Computed values

[CCSD(T)//ωB97X-D3(BJ)] gas-phase dissociation SnCl2(NCMe) → SnCl2 + MeCN, NCMe: acetonitrile (remark: not checked against measurements): BDE(0 K) = 0.58 eV
[CCSD(T)//ωB97X-D3(BJ)] gas-phase dissociation GeMe → Ge + CH3 (remark: not checked against measurements; an atom's spin-orbit lowering may be too small): BDE(0 K) = 2.56 eV
[CCSD(T)//ωB97X-D3(BJ)] separation of gas-phase V(OH) into neutral V and OH fragments (remark: not checked against measurements; a ground state's spin is unsure): BDE(0 K) = 4.36 eV
[B2GP-PLYP-D3(BJ)//ωB97X-D3(BJ)] gas-phase dissociation AsH2Et → AsHEt + H (remark: not checked against measurements): BDE(0 K) = 3.02 eV
[CCSD(T)//ωB97X-D3(BJ)] MoF2(OH)(g) dissociating to MoF2(g) and OH(g) (remark: not checked against measurements): BDE(0 K) = 4.45 eV
[r²SCAN-D4//ωB97X-D3(BJ)] gas-phase dissociation SnMe3(SMe) → SnMe3 + SMe (remark: not checked against measurements): BDE(0 K) = 2.93 eV
[ωB97M-V//ωB97X-D3(BJ)] gas-phase dissociation Hf(NMe2)3(OiPr) → Hf(NMe2)3 + OiPr (remark: not checked against measurements): BDE(0 K) = 5.42 eV
[r²SCAN-D4//ωB97X-D3(BJ)] the gas-phase dissociation ScO(OH) → ScO + OH (remark: not checked against measurements): BDE(0 K) = 4.72 eV
[ωB97M-V//ωB97X-D3(BJ)] Fe(CO)(NO)(g) dissociating to Fe(NO)(g) and CO(g) (remark: not checked against measurements; spin-contaminated; a ground state's spin is unsure): BDE(0 K) = 1.40 eV
[ωB97M-V//ωB97X-D3(BJ)] the gas-phase dissociation Cu(NMe2)2 → Cu(NMe2) + NMe2 (remark: not checked against measurements): BDE(0 K) = 2.45 eV
[CCSD(T)//ωB97X-D3(BJ)] the gas-phase dissociation TiCpCl2 → TiCl2 + Cp (remark: not checked against measurements): BDE(0 K) = 4.29 eV
[B2GP-PLYP-D3(BJ)//ωB97X-D3(BJ)] the gas-phase dissociation BMe3(NCMe) → BMe2(NCMe) + CH3, NCMe: acetonitrile (remark: not checked against measurements): BDE(0 K) = 2.64 eV
[ωB97M-V//ωB97X-D3(BJ)] gas-phase dissociation CF3CF2CHF2 → n-C3F7 + H, parent molecule: 1,1,1,2,2,3,3-heptafluoropropane (remark: not checked against measurements): BDE(0 K) = 4.33 eV
[r²SCAN-D4//ωB97X-D3(BJ)] the gas-phase dissociation ZnCl(NEt2) → ZnCl + NEt2 (remark: not checked against measurements): BDE(0 K) = 2.79 eV
[ωB97M-V//ωB97X-D3(BJ)] MoFCl2 + Cl channel of gas-phase MoFCl3 dissociation (remark: not checked against measurements): BDE(0 K) = 3.29 eV
[B2GP-PLYP-D3(BJ)//ωB97X-D3(BJ)] CH3CHCF3 + H channel of gas-phase CF3CH2CH3 dissociation, parent molecule: 1,1,1-trifluoropropane (remark: not checked against measurements): BDE(0 K) = 4.20 eV
[ωB97M-V//ωB97X-D3(BJ)] Ru(O2CH)2(g) dissociating to Ru(O2CH)(g) and O2CH(g) (remark: not checked against measurements): BDE(0 K) = 4.49 eV
[PBE0-D3(BJ)//ωB97X-D3(BJ)] gas-phase dissociation AsMe2 → AsMe + CH3 (remark: not checked against measurements): BDE(0 K) = 2.53 eV
[B2GP-PLYP-D3(BJ)//ωB97X-D3(BJ)] gas-phase dissociation AlMe(NH2)2 → AlMe(NH2) + NH2 (remark: not checked against measurements): BDE(0 K) = 4.57 eV
[B2GP-PLYP-D3(BJ)//ωB97X-D3(BJ)] InCl3(AsH3)(g) dissociating to InCl3(g) and AsH3(g) (remark: not checked against measurements): BDE(0 K) = 0.70 eV
[CCSD(T)//ωB97X-D3(BJ)] gas-phase dissociation SiMeCl → SiMe + Cl (remark: not checked against measurements): BDE(0 K) = 4.50 eV
[r²SCAN-D4//ωB97X-D3(BJ)] gas-phase dissociation GaCl(NEtMe) → Ga(NEtMe) + Cl (remark: not checked against measurements): BDE(0 K) = 2.67 eV
[B2GP-PLYP-D3(BJ)//ωB97X-D3(BJ)] the gas-phase dissociation CoCl(CO)3 → CoCl(CO)2 + CO (remark: not checked against measurements; a ground state's spin is unsure): BDE(0 K) = 1.09 eV
[r²SCAN-D4//ωB97X-D3(BJ)] gas-phase dissociation InMe(PH3) → In(PH3) + CH3 (remark: not checked against measurements): BDE(0 K) = 1.99 eV
[B2GP-PLYP-D3(BJ)//ωB97X-D3(BJ)] the gas-phase dissociation Rh(thd)(CO) → Rh(CO) + thd, thd: 2,2,6,6-tetramethyl-3,5-heptanedionato (remark: not checked against measurements): BDE(0 K) = 3.61 eV
[CCSD(T)//ωB97X-D3(BJ)] RuH3 + H channel of gas-phase RuH4 dissociation (remark: not checked against measurements): BDE(0 K) = 2.99 eV
[r²SCAN-D4//ωB97X-D3(BJ)] gas-phase dissociation AlCl(NMe2)2 → AlCl(NMe2) + NMe2 (remark: not checked against measurements): BDE(0 K) = 3.56 eV
[ωB97M-V//ωB97X-D3(BJ)] the gas-phase dissociation V(SH) → V + SH (remark: not checked against measurements; a ground state's spin is unsure): BDE(0 K) = 3.13 eV
[r²SCAN-D4//ωB97X-D3(BJ)] the gas-phase dissociation TaF5(thf) → TaF4(thf) + F, thf: tetrahydrofuran (remark: not checked against measurements): BDE(0 K) = 6.46 eV
[r²SCAN-D4//ωB97X-D3(BJ)] gas-phase dissociation Hguan → guan + H, parent molecule: N,N'-diisopropyl-N'',N''-dimethylguanidine, guan: the neutral radical of the N,N'-diisopropyl-2-dimethylamidoguanidinato ligand (remark: not checked against measurements): BDE(0 K) = 3.89 eV
[r²SCAN-D4//ωB97X-D3(BJ)] the gas-phase dissociation AlCl2(OtBu) → AlCl(OtBu) + Cl (remark: not checked against measurements): BDE(0 K) = 4.95 eV
[r²SCAN-D4//ωB97X-D3(BJ)] separation of gas-phase Cu(PF3) into neutral Cu and PF3 fragments (remark: not checked against measurements): BDE(0 K) = 0.68 eV